Simulation summary

According to PET-MAD-S 1.6 (machine-learned potential), Ca2AgCu2 (C2/c) has a volume of 20.9 Å³/atom.